{"formula": "cobalt (Co)", "case": "(0001) film, t ≈ 8 Å, outermost Co atoms replaced with Fe", "xc": "DFT-PBEsol", "magnetic moment [μB/atom]": 2.02}